rhombohedral LiNbCl6 (R-3, #148), -0.8% uniaxial strain parallel to [0001] by PET-OMat-S (machine-learned potential) => volume per atom 25.8 A^3/atom